First-principles data

- initially bare rutile TiO2(110) surface at HF coverage of 2.6 nm⁻², removal of one surface atom as H2O(g), 1.15 nm² supercell: rev-vdW-DF2//r²SCAN+rVV10 (remark: not checked against measurements; a rebuilt layer, which a real surface needn't reach; an upper bound; sensitive to the slab's thickness) ΔE_rem (minimum over sites found, any ligands supplied by the surface) 1.08 eV
- β-Si3N4(0001) with 6.0 OH and 6.0 NH per nm², after replacing 6.0 OH per nm² by F, removal of one surface atom as SiF4(g), 1.50 nm² cell: RPBE//r²SCAN+rVV10 (remark: not checked against measurements; an upper bound; the starting surface has a lower form) ΔE_rem (minimum over sites found, any ligands supplied by the surface) 6.67 eV
- Si(100)-(2×1):H (one H on each dimer atom) after adsorbing 3.4 HCl per nm², removal of one surface atom as SiCl2(g), 1.18 nm² supercell: r²SCAN+rVV10 (remark: not checked against measurements; a rebuilt layer, which a real surface needn't reach; an upper bound) ΔE_rem (minimum over sites found, any ligands supplied by the surface) 2.11 eV
- reorganized amorphous SiO2 surface with OH termination after HF adsorption to a coverage of 5.5 nm⁻², removal of one surface atom as H2O(g), 1.45 nm² supercell: r²SCAN+rVV10 (remark: not checked against measurements; a rebuilt layer, which a real surface needn't reach; an upper bound; one patch of a glass that a learned potential made) ΔE_rem (minimum over sites found, any ligands supplied by the surface) 0.71 eV
- initially bare InP(110), after adsorbing 6.1 HBr per nm², removal of one surface atom as PBr3(g), 1.47 nm² cell: r²SCAN+rVV10 (remark: not checked against measurements; a rebuilt layer, which a real surface needn't reach; an upper bound) ΔE_rem (minimum over sites found, any ligands supplied by the surface) 5.03 eV
- 4H-SiC(0001), with one H on each top Si atom, after replacing 6.1 H per nm² by F, removal of one surface atom as CF4(g), 0.98 nm² supercell: RPBE//r²SCAN+rVV10 (remark: not checked against measurements; an upper bound; on the hexagonally stacked one of this polytype's two terraces) ΔE_rem (minimum over sites found, any ligands supplied by the surface) 14.28 eV
- diamond(100)(2×1) + 4.0 F/nm², adsorbed on the bare symmetric-dimer surface, removal of one surface atom as CF(g), 1.01 nm² supercell: RPBE//r²SCAN+rVV10 (remark: not checked against measurements; an upper bound; its electronic state is in doubt; r2SCAN+rVV10's magnetism here may be an artefact) ΔE_rem (minimum over sites found, any ligands supplied by the surface) 7.68 eV
- initially bare α-Al2O3(0001), after adsorbing 7.3 HBr per nm², removal of one surface atom as H2O(g), 1.37 nm² cell: HSE06//r²SCAN+rVV10 (remark: not checked against measurements; a rebuilt layer, which a real surface needn't reach; an upper bound) ΔE_rem (minimum over sites found, any ligands supplied by the surface) 1.89 eV
- initially bare Pt(111), after adsorbing 15.0 O per nm², removal of one surface atom as PtO2(g), 0.80 nm² cell: rev-vdW-DF2//r²SCAN+rVV10 (remark: not checked against measurements; a rebuilt layer, which a real surface needn't reach; an upper bound) ΔE_rem (minimum over sites found, any ligands supplied by the surface) 3.75 eV
- initially unpassivated, dimerized germanium (100) in the buckled p(2×2) structure, after taking up 4.7 HF per nm² by adsorption, removal of one surface atom as GeF(g), 1.28 nm² supercell: RPBE//r²SCAN+rVV10 (remark: not checked against measurements; a rebuilt layer, which a real surface needn't reach; an upper bound) ΔE_rem (minimum over sites found, any ligands supplied by the surface) 3.23 eV
- rearranged, otherwise clean β-Ga2O3(010) slab with HF adsorbed at an areal density of 5.1 nm⁻², removal of one surface atom as H2O(g), 1.37 nm² supercell: RPBE//r²SCAN+rVV10 (remark: not checked against measurements; a rebuilt layer, which a real surface needn't reach; an upper bound) ΔE_rem (minimum over sites found, any ligands supplied by the surface) 1.57 eV
- initially bare Ru(0001), after adsorbing 5.3 O per nm², removal of one surface atom as Ru(g), 0.76 nm² cell: RPBE//r²SCAN+rVV10 (remark: not checked against measurements; an upper bound) ΔE_rem (minimum over sites found, any ligands supplied by the surface) 6.98 eV
- AlN(10-10), with one NH2 on each top Al and one H on each top N, after adsorbing 4.3 HCl per nm², removal of one surface atom as NH3(g), 0.93 nm² supercell: rev-vdW-DF2//r²SCAN+rVV10 (remark: not checked against measurements; an upper bound) ΔE_rem (minimum over sites found, any ligands supplied by the surface) 0.83 eV
- S-adsorbed Ni(111) (θ = 19.2 S/nm², initially adsorbate-free surface), removal of one surface atom as Ni(g), 0.62 nm² supercell: RPBE//r²SCAN+rVV10 (remark: not checked against measurements; a rebuilt layer, which a real surface needn't reach; an upper bound; its electronic state is in doubt) ΔE_rem (minimum over sites found, any ligands supplied by the surface) 4.46 eV
- F-adsorbed Cu(110) (θ = 1.4 F/nm², initially adsorbate-free surface), removal of one surface atom as CuF(g), 0.72 nm² supercell: RPBE//r²SCAN+rVV10 (remark: not checked against measurements; an upper bound) ΔE_rem (minimum over sites found, any ligands supplied by the surface) 3.01 eV
- rearranged hydroxylated h-La2O3(0001) (OH-terminated) + 5.0 adsorbed HCl/nm², removal of one surface atom as LaCl3(g), 1.20 nm² supercell: r²SCAN+rVV10 (remark: not checked against measurements; a rebuilt layer, which a real surface needn't reach; an upper bound) ΔE_rem (minimum over sites found, any ligands supplied by the surface) 4.71 eV
- initially bare TiN(100) after substitution of 2.8 N per nm², each by 2 O, removal of one surface atom as TiO2(g), 0.71 nm² supercell: RPBE//r²SCAN+rVV10 (remark: not checked against measurements; a rebuilt layer, which a real surface needn't reach; an upper bound) ΔE_rem (minimum over sites found, any ligands supplied by the surface) 4.70 eV
- Cl-adsorbed Al(100) (θ = 18.9 Cl/nm², initially adsorbate-free surface), removal of one surface atom as AlCl2(g), 1.27 nm² supercell: r²SCAN+rVV10 (remark: not checked against measurements; a rebuilt layer, which a real surface needn't reach; an upper bound) ΔE_rem (minimum over sites found, any ligands supplied by the surface) 1.65 eV
- initially bare Si0.5Ge0.5(100), with buckled dimers (p(2×2)), after adsorbing 6.5 HF per nm², removal of one surface atom as SiF4(g), 1.23 nm² supercell: rev-vdW-DF2//r²SCAN+rVV10 (remark: not checked against measurements; a rebuilt layer, which a real surface needn't reach; an upper bound; one random arrangement of the alloy) ΔE_rem (minimum over sites found, any ligands supplied by the surface) 1.31 eV
- hydroxylated monoclinic HfO2(-111) with 2.3 × 10¹⁴ terminal and 2.3 × 10¹⁴ bridging OH cm⁻², after adsorbing 6.1 × 10¹⁴ HF cm⁻², removal of one surface atom as H2O(g), 1.31 nm² supercell: HSE06//r²SCAN+rVV10 (remark: not checked against measurements; a rebuilt layer, which a real surface needn't reach; an upper bound) ΔE_rem (minimum over sites found, any ligands supplied by the surface) 0.56 eV
- (010) surface of NiSi (indexed in Pnma with b as the shortest axis), initially clean, following adsorption of 10.6 iodine atoms per nm², removal of one surface atom as NiI(g), 1.13 nm² supercell: r²SCAN+rVV10 (remark: not checked against measurements; a rebuilt layer, which a real surface needn't reach; an upper bound; the starting surface has a lower form) ΔE_rem (minimum over sites found, any ligands supplied by the surface) 4.18 eV
- rearranged form of bare C54-TiSi2(001), after adsorbing 15.3 Cl per nm², removal of one surface atom as TiCl4(g), 1.57 nm² supercell: RPBE//r²SCAN+rVV10 (remark: not checked against measurements; a rebuilt layer, which a real surface needn't reach; an upper bound) ΔE_rem (minimum over sites found, any ligands supplied by the surface) -0.55 eV
- Cl-covered GaAs(110) at a coverage of 17.7 Cl atoms/nm², starting from the clean surface, removal of one surface atom as AsCl3(g), 1.35 nm² supercell: r²SCAN+rVV10 (remark: not checked against measurements; a rebuilt layer, which a real surface needn't reach; an upper bound) ΔE_rem (minimum over sites found, any ligands supplied by the surface) 0.56 eV
- initially bare bixbyite-type Y2O3(111) after O → 2 Cl exchange at 3.1 O sites per nm², removal of one surface atom as YCl3(g), 1.94 nm² supercell: HSE06//r²SCAN+rVV10 (remark: not checked against measurements; a rebuilt layer, which a real surface needn't reach; an upper bound) ΔE_rem (minimum over sites found, any ligands supplied by the surface) 6.07 eV
- initially bare RuAl(110), after adsorbing 4.0 I per nm², removal of one surface atom as Ru(g), 1.00 nm² cell: RPBE//r²SCAN+rVV10 (remark: not checked against measurements; an upper bound; r2SCAN+rVV10's magnetism here may be an artefact) ΔE_rem (minimum over sites found, any ligands supplied by the surface) 6.76 eV
- wurtzite ZnO(10-10) (initially clean) at a coverage of 4.5 HF/nm², removal of one surface atom as ZnF2(g), 1.34 nm² supercell: HSE06//r²SCAN+rVV10 (remark: not checked against measurements; a rebuilt layer, which a real surface needn't reach; an upper bound) ΔE_rem (minimum over sites found, any ligands supplied by the surface) 4.00 eV
- H-covered NiAl(110) at a coverage of 8.7 H atoms/nm², starting from the clean surface, removal of one surface atom as Ni(g), 0.92 nm² supercell: r²SCAN+rVV10 (remark: not checked against measurements; an upper bound) ΔE_rem (minimum over sites found, any ligands supplied by the surface) 5.51 eV
- H-adsorbed Mo(110) (θ = 4.8 H/nm², initially adsorbate-free surface), removal of one surface atom as Mo(g), 0.84 nm² supercell: RPBE//r²SCAN+rVV10 (remark: not checked against measurements; an upper bound) ΔE_rem (minimum over sites found, any ligands supplied by the surface) 6.91 eV
- amorphous InGaZnO4 with 6.0 HCl nm⁻² adsorbed on the clean surface, removal of one surface atom as ZnCl2(g), 1.16 nm² supercell: RPBE//r²SCAN+rVV10 (remark: not checked against measurements; a rebuilt layer, which a real surface needn't reach; an upper bound; one patch of a glass that a learned potential made) ΔE_rem (minimum over sites found, any ligands supplied by the surface) 0.29 eV
- fluorinated ZrO2(-111) (monoclinic, rearranged, with F) following O → 2 F substitution at 4.5 sites/nm², removal of one surface atom as ZrF4(g), 1.33 nm² supercell: rev-vdW-DF2//r²SCAN+rVV10 (remark: not checked against measurements; a rebuilt layer, which a real surface needn't reach; an upper bound) ΔE_rem (minimum over sites found, any ligands supplied by the surface) 1.91 eV
- hydroxylated bixbyite In2O3(111) (3.4 bridging OH/nm²) after adsorption of 0.6 HF/nm², removal of one surface atom as H2O(g), 1.78 nm² supercell: HSE06//r²SCAN+rVV10 (remark: not checked against measurements; an upper bound) ΔE_rem (minimum over sites found, any ligands supplied by the surface) 1.21 eV
- Br-adsorbed Au(100) (θ = 0.7 Br/nm², initially adsorbate-free surface), removal of one surface atom as Au(g), 1.34 nm² supercell: r²SCAN+rVV10 (remark: not checked against measurements; an upper bound) ΔE_rem (minimum over sites found, any ligands supplied by the surface) 4.14 eV